First-principles data

At the the free ion's multiplets level, EuNa$_{2}$O$_{4}$Sc (No. 8) shows a theoretical free-ion effective moment per f ion at 300 K of 3.1 Bohr magnetons.
According to the free ion's multiplets, AcAlSm (No. 62) has a theoretical free-ion effective moment per f ion at 300 K of 1.6 Bohr magnetons.
According to the free ion's multiplets, EuFe$_{2}$P$_{2}$ (No. 139) has a theoretical free-ion effective moment per f ion at 300 K of 7.9 Bohr magnetons.
At the the free ion's multiplets level, Pd$_{2}$Pt$_{13}$Th$_{3}$U$_{2}$ (No. 123) shows a theoretical free-ion effective moment per f ion at 300 K of 3.7 Bohr magnetons.